We ran GW (G₀W₀@PBE) on ZrNF (zirconium nitride fluoride) [F-43m, no. 216] (-0.5% strain applied along the [001] axis) and found that its theoretical bandgap is 4.4 eV.